Computed values

| crystal | space group | theory | refractive index | birefringence |
|---|---|---|---|---|
| ordered Zr0.5Ti0.5Ta2O4N2 | P-1, #2 | r2SCANh, of the electrons alone, at long wavelengths | 2.592 | 0.142 |
| Ti4Ta2O13 | C2/c | r2SCANh, of the electrons alone, at long wavelengths | 2.376 | 0.115 |